H2 on Ni(111) / r2SCAN+rVV10//rev-vdW-DF2 (remark: the same calculation in rev-vdW-DF2 missed its lab check on binding energies) / ΔG_ads (harmonic approximation, 200 °C, 10 Pa) 0.57 eV / ΔG_ads (harmonic approximation, 300 °C, 10 Pa) 0.76 eV / ΔG_ads (harmonic approximation, 400 °C, 10 Pa) 0.94 eV
amorphous InGaZnO4, O atom (bonded to 1 Ga and 2 Zn; 3.96 Å from the defect) at an O vacancy holding one H (charge +1; as H on metal; the missing O was bonded to 2 In and 2 Zn; nearest metals In at 2.0 Å, Zn at 2.2 Å, Zn at 2.2 Å, In at 2.6 Å and Zn at 3.2 Å) / DFT-r2SCAN (remark: not checked against measurements; a learned potential made the glass; without the cell's charged background, about 0.2 eV higher per unit of positive charge; with the core hole its sign may differ) / ΔEB(O 1s, initial state) with respect to the pristine-film O average -0.37 eV / O 1s binding energy shift in the initial-state approximation, relative to the same atom without the defect -0.03 eV
beta-Si3N4, Al substituting for Si next to a N-site vacancy, charge -1, spin 1/2, on the N site with 3 Si at a mean 1.73 Å, about Cs symmetry, nucleus: N with 3 Si at 1.74 to 1.78 Å, 1.78 Å from the atom with the most spin / DFT-HSE06 / site-projected net spin of p character (PAW sphere) 0.009 electrons
AlCl3 adsorbed on Si(110), with one H on each top Si atom, coverage 0.80 per nm², intact / CCSD(T)-corrected RPA+rSE//r2SCAN+rVV10 (remark: not checked against measurements; counts from the monomer, though the vapour can be largely dimers) / adsorption energy, defined as E(adsorbate/surface) − E(surface) − E(free adsorbate) -0.60 eV
reaction Zn(Me-amd)(C2H5)* → Zn(Me-amd)* + C2H5* on Ir(111), Me-amd: N,N'-dimethylacetamidinate / rev-vdW-DF2 (remark: an earlier saddle may be higher) / length of the breaking Zn-C bond in the transition state 2.78 angstrom / ν‡ (magnitude of the imaginary frequency, fixed slab) 31 cm-1 / net charge on the adsorbate at the saddle point (Bader partitioning) 0.07 e / zero-point energy contribution to the forward activation barrier 0.02 eV
transition state 3 for aqueous-phase rupture of the Si–N bond by H2F3⁻ in a Si(NH2)2(OH)-NHSiH3 cluster representing silicon nitride, 3 further explicit waters, etchant at 1 mol/L, associative path; at this point: Si-F forms / B3LYP-D4/C-PCM / Si–N_LG distance (LG: leaving group) 1.730 angstrom / absolute value of the imaginary frequency 111 cm-1 / length of the forming Si–F bond 2.679 angstrom / angle between the forming bond and the leaving-group bond 172 degrees
amorphous HfO2 surface with 6.7 F atoms per nm², reaction SiMe3(NMe2) → SiMe3* + NMe2* (SiMe3(NMe2) = (dimethylamino)trimethylsilane), 1.19 nm² supercell / rev-vdW-DF2//r2SCAN+rVV10 (remark: r2SCAN+rVV10 missed its lab check on barriers; a lower path may exist; one patch of a glass that a learned potential made; the slab has a lower form) / surface reaction barrier starting from the adsorbed state 1.46 eV / transition-state energy referenced to the reactants at infinite separation 0.18 eV
Te–Cs pair (neutral atoms, isolated), lowest-energy spin-unrestricted solution found / scalar-relativistic PBE0 (remark: unlike r2SCAN's) / net number of unpaired spins at a separation of 0.6 Å 3
4H-SiC (space group P6_3mc, No. 186), Li substituting for Si, 4H, Si(k) site, q = -3 / DFT-HSE06 / minimum principal value of the onsite force-constant tensor Φii of the lithium atom 6.6 eV/Å² / on-site IFC of Li (intermediate axis) 7.5 eV/Å² / largest eigenvalue of the on-site force-constant matrix of Li 7.5 eV/Å²
CHC* on Al/Ir-terminated IrAl(110) / rev-vdW-DF2 / smallest bond length between C of the adsorbate and Ir of the surface 1.90 angstrom / smallest bond length between C of the adsorbate and Al of the surface 2.21 angstrom / internal C-C bond length of the adsorbate 1.35 angstrom / adsorbate C–H bond length 1.10 angstrom
a-InGaZnO (In:Ga:Zn = 3:1:2), Ga atom (with a share of the trapped electrons; neighbours O at 1.86, 1.88 and 1.97 Å; nearest metal In at 2.61 Å; 4.73 Å from the defect) at interstitial H (charge -1; as a hydroxyl; nearest metals In at 2.3 Å, In at 2.4 Å, In at 2.4 Å, In at 2.8 Å and In at 2.9 Å) / LAK on r2SCAN geometries (remark: such values missed their lab check; a learned potential made the glass; it may ionize in a larger cell; metals trap two of the electrons, and in HSE06 such forms are almost never as stable as charge +1; the sign means little, as η is near 1) / ⁷¹Ga NMR quadrupolar coupling parameter C_Q -18.0 MHz / η (EFG) 0.94
polar orthorhombic (Pca21) HfO2 with Lu on 12.5% of the cation sites and Nb on 12.5% of the cation sites, zero stress, single Hf24Lu4Nb4O64 SQS, lowest-energy unconstrained switching path found, 32 f.u. reversed / HSE06 on r2SCAN+rVV10 geometries (remark: not checked against measurements) / ferroelectric switching barrier 36.5 meV per formula unit
a-InGaZnO (In:Ga:Zn = 4:2:3), Ga atom (neighbours O at 1.81, 1.87 and 1.91 Å; nearest metal Zn at 2.95 Å; 1.91 Å from the defect) with the most spin in its sphere at an O vacancy (charge +1; the missing O was bonded to 1 In, 1 Ga and 1 Zn; nearest metals Ga at 1.9 Å, Zn at 2.4 Å, In at 2.5 Å, Zn at 2.9 Å and In at 3.5 Å) / LAK on r2SCAN geometries (remark: a learned potential made the glass; it may ionize in a larger cell; this form is never the stable one in HSE06) / s-orbital spin population in the atom's PAW sphere 0.132 electrons / spin-up minus spin-down p occupancy of the atom's PAW sphere 0.108 electrons / d contribution to the atomic spin moment inside the PAW sphere 0.002 electrons
gas-phase reaction Sb(NMe2)3 → SbH(NMe2)2 + MeN=CH2 / transition-state theory on PBE0-D3(BJ) (remark: not checked against measurements) / log10 of the high-pressure-limit unimolecular rate constant k∞ in s⁻¹ at 200 °C -11.8 / log10 of the high-pressure-limit unimolecular rate constant k∞ in s⁻¹ at 300 °C -7.4 / log10 of the high-pressure-limit unimolecular rate constant k∞ in s⁻¹ at 400 °C -4.3
reaction 1/2 IrSi(s) + Ir(EtCp)(cod)(g) → 1/2 Ir3Si(s) + 39/4 C(s) + 21/4 CH4(g), cod: 1,5-cyclooctadiene / rev-vdW-DF2 (remark: this method missed its lab check, putting depositions too far uphill) / electronic contribution to the reaction energy -5.85 eV / Gibbs reaction energy at 200 °C, all gases at 1 bar each -8.90 eV / Gibbs reaction energy at 300 °C, all gases at 1 bar each -9.46 eV / Gibbs reaction energy at 400 °C, all gases at 1 bar each -10.01 eV
ordered Ge0.25Si0.75 (space group P-4m2, No. 115), Ni substituting for Si, at the 1c lattice site of an ordered alloy, surrounded by 4 silicon atoms averaging 2.36 Å from the site / DD-RSH-CAM (remark: less sure for a partly filled d or f shell; a charge may not be stable; this method missed its lab check) / double acceptor level (-/2-) above Ev 0.86 eV / double acceptor level (-/2-) below Ec 0.03 eV
amorphous hydrogenated silicon nitride (SiN:H) with 20 atomic percent hydrogen (simulation cell Si44N62H26), reaction Si-H + NH3 → Si-NH2 + H2 of one molecule with one Si-H bond, for a single site chosen for its low-energy product, bond length 1.49 Å, the Si under attack bound to 1 H and 3 N and the departing H to 1 Si / r2SCAN+rVV10 (remark: the glass is a bond-switching model) / ZPE correction to the energy of the unreacted molecule next to the bond (relative to the free gas and bare glass) 0.05 eV / zero-point energy (ZPE) contribution to the transition state energy, referenced to the isolated molecule and the empty glass -0.04 eV
perovskite-type SrTiO3 in which lanthanum replaces 1 of the strontium atoms and aluminum replaces 1 of the titanium atoms in 4 formula units, lowest arrangement found, (111) film at 0% biaxial strain, space group P1, pseudocubic axes a ≤ b ≤ c / DFT (LDA) (remark: the same calculation in PBEsol on the r2SCAN+rVV10 structure missed its lab check; for one orientation of the dopants) / electronic dielectric constant along a 5.63 / electronic dielectric constant ε∞ along b 5.76 / optical permittivity ε∞ along c 5.72
zinc-blende GaP (space group F-43m), W on Ga's site / DFT-HSE06 / most positive stable charge 1 e / minimum stable charge state -1 e
splitting of chemisorbed Al(C2H5)2Cl into adsorbed Al(C2H5)2 and a chlorine adatom on Al-terminated θ-CuAl2(001) / RPBE//rev-vdW-DF2 (remark: this method puts whole depositions too far uphill) / reaction energy for separately adsorbed reactants and products 0.28 eV
CoSi2 (space group Fm-3m), free-standing 3.07 nm thick (111) film, 30 atomic layers, both faces Si-terminated and cut 0.77 Å above the next Co layer, with 8.2 F atoms/nm² adsorbed in an ordered layer on the top face, 300 K, current along [10-1] / PBEsol on rescaled r2SCAN geometries (remark: not checked against measurements) / ballistic conductance per unit width for a Fermi level shift of -0.2 eV 31.3 G₀/nm / ballistic conductance per unit width for a Fermi level shift of -0.1 eV 30.2 G₀/nm / ballistic conductance per unit width for a Fermi level shift of +0.1 eV 25.9 G₀/nm / ballistic conductance per unit width for a Fermi level shift of +0.2 eV 23.7 G₀/nm
bilayer van der Waals heterostructure of SnS2 on ZrS2 with parallel AbC AbC stacking, registry given bottom first, anions in caps, strained to a shared lattice constant a / optB86b-vdW (remark: not checked against measurements) / potential step ΔV (upper minus lower vacuum) -30.1 mV / rigid-layer shear mode frequency 20.3 cm-1 / LB mode frequency (rigid-layer approximation) 36.9 cm-1
gaseous Se(OMe), name: methoxoselenium / binary-encounter-Bethe (BEB) theory on Hartree-Fock orbitals with an ωB97M-V threshold (remark: not checked against measurements) / total ionisation cross section σ_ion for 10 eV electrons 0.160 Å² / total ionisation cross section σ_ion for 12 eV electrons 0.655 Å² / total ionisation cross section σ_ion for 15 eV electrons 1.54 Å² / total ionisation cross section σ_ion for 20 eV electrons 3.17 Å² / total ionisation cross section σ_ion for 30 eV electrons 5.64 Å² / total ionisation cross section σ_ion for 50 eV electrons 7.66 Å²
*Ru(CH2CHCHCH2) → *Ru + *CH2CHCHCH2 on Ru(10-11) / harmonic transition-state theory on r2SCAN+rVV10//rev-vdW-DF2 (remark: the same calculation in rev-vdW-DF2 missed its lab check on barriers) / log10 kf(200 °C) in s⁻¹ 9.4 / log10 kf(300 °C) in s⁻¹ 9.9 / log10 kf(400 °C) in s⁻¹ 10.3 / log₁₀(k_−1/s⁻¹), reverse step, per site with θ = 1 for each reacting adsorbate, T = 300 °C 8.1
zinc-blende GaAs (space group F-43m), N on As's site next to a vacancy of As, charge -1, C1 symmetry, atom: the defect's N, with 4 Ga as neighbours / DFT-r2SCAN / largest wavenumber from the one-atom partial Hessian (rest of the lattice frozen) 458 cm-1 / single-atom vibrational frequency along the axis of intermediate stiffness with all other atoms frozen 446 cm-1 / Einstein-oscillator wavenumber ν̃_E for one atom vibrating along its axis of smallest force constant in an otherwise rigid lattice 396 cm-1
dissociative electron attachment to gas-phase MoO2Cl2(AsH3) yielding MoOCl2(AsH3)⁻ + O / r2SCAN-D4//ωB97X-D3(BJ) (remark: not checked against measurements) / thermochemical onset at 0 K 4.12 eV
[HfF(OH)2(H2O)4]⁺ dissolved in water, pentagonal bipyramidal, S = 0 / B3LYP-D4/C-PCM with no outer waters / highest harmonic frequency 3860 cm-1
ZrVP (space group Pnma, No. 62), at the r2SCAN equilibrium geometry, lattice constants ordered b < a < c / LAK + Boltzmann transport with a constant mean free path (remark: the same calculation in r2SCAN missed its lab check; the mean Hall coefficient's sign depends on the scattering that is assumed) / low-field Hall coefficient R0 for H ∥ a at T = 295 K 3.13 ×10⁻¹⁰ m³/C / normal Hall coefficient at 295 K (low field along b, negative for n-type conduction) 2.85 ×10⁻¹⁰ m³/C / low-field ordinary RH (295 K, H ∥ c) -5.33 ×10⁻¹⁰ m³/C / ordinary RH at 295 K (low-field limit, directional average, negative if electron-like) 0.218 ×10⁻¹⁰ m³/C
NH3* on Al/Rh-terminated RhAl(110) / RPBE//rev-vdW-DF2 (remark: the same calculation in rev-vdW-DF2 missed its lab check) / energy of adsorption (negative = exothermic) -0.44 eV
WSi2 (space group I4/mmm, No. 139), Ru substituting for W at the (110) stacking fault, R = 1/4[1-11] / RPBE on r2SCAN geometries (remark: not checked against measurements) / ΔE_seg (site adjacent to the fault plane, nearest position, negative = segregation favored) -0.129 eV
Zr-doped In2O3 (Ia-3, 6.25% of In sites substituted, 1.9×10²¹ cm⁻³), periodic supercell, dopant charge state q = 0, site next to 6 O, undoped r2SCAN cell parameters, site point group 2, SOC not included / LAK on r2SCAN geometries (remark: not checked against measurements; another form is close in energy, and other methods may prefer it) / Fermi level position above the CBM (pristine host, same electron density, compensating jellium) 1.660 eV
amorphous Ga-Zn oxide (Ga:Zn = 5:1), interstitial H (charge 0; as H on metal; nearest metals Zn at 1.9 Å, Ga at 2.2 Å, Ga at 2.8 Å, Ga at 2.9 Å and Ga at 3.0 Å) / HSE06 on r2SCAN geometries (remark: not checked against measurements; a learned potential made the glass; this form is never the stable one in HSE06) / overall ESR hyperfine broadening from In, Ga and H nuclei (standard deviation σ) 21.9 mT / square root of the second central moment of the full EPR spectrum due to In, Ga and H hyperfine interactions without the nucleus contributing most 4.1 mT / spin participation ratio (as a fraction of a cell of about 170 atoms) 0.022